corundum-type Ga$_2$O$_3$, gold substitutional on gallium / r2SCAN with HSE06 band edges (remark: spin-orbit coupling matters here, and is left out; less sure for a partly filled d or f shell; the host's gap may be too narrow) / (2+/1+) charge transition level above the VBM 1.99 eV / (2+/1+) charge transition level below the CBM 2.65 eV / (1+/0) charge transition level above the VBM 2.46 eV / (1+/0) charge transition level below the CBM 2.17 eV / (0/1-) charge transition level above the VBM 3.43 eV / (0/1-) charge transition level below the CBM 1.21 eV
elementary step CH$_2$C* → CHC* + H* on the Si-terminated (210) surface of TiSi (cell with b < c < a) / rev-vdW-DF2 / transition-state C–H bond length for the bond being broken 1.56 Å / absolute value of the transition-state imaginary frequency, frozen slab 917 cm-1 / Bader charge on the adsorbate in the transition state (net) -1.70 e / zero-point energy contribution to the forward activation barrier -0.15 eV
YZn12 (space group I4/mmm), r2SCAN structure / HSE06 + Boltzmann transport with a constant relaxation time (remark: the same calculation in r2SCAN missed its lab check on Hall coefficients for a constant mean free path; the mean Hall coefficient's sign depends on the scattering that is assumed) / initial slope dρ_H/dB of the ordinary Hall resistivity for B ∥ a at 295 K (negative if electron-like) -2.26 ×10⁻¹⁰ m³/C / low-field ordinary Hall coeff. (295 K, B ∥ c, n-type negative) 0.797 ×10⁻¹⁰ m³/C / orientationally averaged weak-field ordinary Hall coefficient at 295 K -1.24 ×10⁻¹⁰ m³/C
fluorinated monoclinic HfO2(-111), with 18.3 F per nm², recoil ejection of O from the surface, kick 25° from the outward normal at a random open azimuth to the O atom, which has 3 O-Hf bonds to the surface and lies 1.84 Å below the highest atom, 1.31 nm² cell at 0 K / DFT-r2SCAN / mean length of its O-Hf bonds to the surface (before the kick) 2.04 Å / net atomic charge from Bader analysis of the O atom about to be kicked -1.24 e / mean Bader charge on the bonded Hf neighbors before the kick 2.72 e
one N atom replacing one O atom in amorphous In-Ga oxide (In:Ga atomic ratio 1:2), O site, d(O–Ga) = 1.93, 1.95, 1.97 Å and d(O–In) = 2.15 Å in the defect-free cell / DFT-r2SCAN (remark: a learned potential made the glass; not checked against measurements, and a related check on crystals missed; a single hole may be bound too weakly; one site in one model; may include the glass's own relaxation; includes a lasting rearrangement of the glass) / correlation energy U including structural relaxation 0.41 eV
product complex of the gas-phase reaction Si(CH3)3(OCH3) + Si(OH)2(OSiH3)2 → Si(CH3)3(OSi(OH)(OSiH3)2) + CH3OH, singlet; second reactant: a molecular model of a geminal silanol; surface modeled: silica / PBE0-D3(BJ)//ωB97X-D3(BJ) (remark: not checked against measurements) / enthalpy relative to the separated reactants at 298 K -60.8 kJ/mol
amorphous Ga-Zn-O with Ga:Zn = 1:1, Ga atom (neighbours O at 1.81, 1.87 and 1.92 Å; nearest metal Zn at 2.79 Å; 2.84 Å from the defect) with the most spin in its sphere at an O vacancy holding one H (charge 0; as H on metal; the missing O was bonded to 2 Ga and 1 Zn; nearest metals Zn at 1.8 Å, Ga at 1.9 Å, Zn at 2.5 Å, Ga at 2.8 Å and Ga at 3.3 Å) / LAK on r2SCAN geometries (remark: a learned potential made the glass; this form is never the stable one in HSE06) / atomic s spin population ρ$_s$ in the PAW sphere 0.140 electrons / l = 1 projected spin population in the atom's PAW augmentation sphere 0.119 electrons / atomic d spin population ρ$_d$ within the PAW radius 0.002 electrons
wurtzite-type GaN with lutetium substituted on 25% of the cation sites, 0 GPa, Ga$_{36}$Lu$_{12}$N$_{48}$ quasirandom supercell, single configuration / r2SCAN+rVV10 / average Born effective charge of Ga perpendicular to the c axis 2.70 e / Z*$_{33}$(Ga), mean, with axis 3 along c 2.78 e / average Born effective charge of Lu perpendicular to the c axis 2.84 e / Z*$_{33}$(Lu), mean, with axis 3 along c 3.20 e / average Born effective charge of N perpendicular to the c axis -2.73 e / Z*$_{33}$(N), mean, with axis 3 along c -2.89 e